Within DFT-HSE06, SrPdSe2 (Cmcm) is found to have a computed band gap E_g of 1.17 eV. Within DFT-HSE06, the (11-20) face of Sc2Au4ZnGa (R-3m) (9.2-Å-thick slab) is found to have a D(E) averaged from about 0.2 eV below to about 0.2 eV above E_F of 0.468 states/eV per atom. Ni_Cu in stannite CZGS (1 in every 10 substituted) was studied in DFT-r2SCAN (remark: doubtful: the run may have ended in a false, metastable or unconverged electronic or spin state), where its average distance from the impurity site to the 4 nearest atoms equals 2.230 Å. Within DFT-PBEsol, As_O (2-fold site) in Rb3NaW2O8 (P-3m1) (1 in every 16 substituted) (remark: doubtful: the cell's symmetry or starting geometry may have kept it from a lower structure) is found to have an energy of substitution of 5.44 eV. Ba2CaZn11 (Immm) was studied in DFT-PBEsol, where its formation energy equals -0.16 eV per atom. Within DFT-PBEsol, a slab cut parallel to the (0001) plane of Rh2Co (thickness ≈ 13 Å, indexed as {111} in the underlying cubic cell, Ir substituted for the outermost Rh) is found to have a work function Φ of 5.65 eV. Within r2SCAN+D3(BJ), Ga_Sn in HfSnSe4 (P-3m1) (1 in every 6 substituted) (remark: doubtful: the moment doesn't fit the electron count, so bands are partly filled on this k-mesh) is found to have a computed largest E_g near the Fermi energy of 0.641 eV and a computed E_LUMO − E_HOMO of 0.000 eV. The (100) face of GaAl2As3 (Cmc21) (12.0-Å-thick slab) was studied in DFT (LDA), where its ionisation energy equals 5.45 eV. Within DFT-HSE06, Li2TaBiO6 (R3) is found to have a computed largest E_g near the Fermi energy of 3.076 eV and a computed E_LUMO − E_HOMO of 3.076 eV. Within HSEsol, Se_N in Hf3Zn3N (Fd-3m) (1 in every 4 substituted) is found to have a D(E) averaged from about 0.4 eV below to about 0.4 eV above E_F of 0.449 states/eV per atom. Co2NbGe2 (I4/mmm) was studied in DFT-PBEsol, where its Debye characteristic temperature from elastic data equals 420.0 K. The (010) face of W3Mo2 (Fmmm) (8.9-Å-thick slab) was studied in r2SCAN+rVV10, where its work function Φ equals 4.91 eV. Within DFT-PBEsol, ZrIrCu (Cmcm) is found to have a bulk modulus of 193 GPa. Neutral P_Al in NiAs-type aluminium phosphide (72-site supercell, μ_P at the P-rich limit) was studied in DFT-PBEsol (remark: doubtful), where its ΔE_f equals 0.48 eV. A neutral Se vacancy (site 1 of 2) in Cr4SnSe8 (R-3m) (26-atom cell, from the pure elements) was studied in MACE-MPA-0 (machine-learned potential), where its ΔE_f equals 1.35 eV. Within DFT-r2SCAN, Se_V in zircon scandium vanadate (1 in every 6 substituted) is found to have a net spin magnetisation per cell of 1 μ_B and a highest spin moment of any atom of 0.166 μ_B.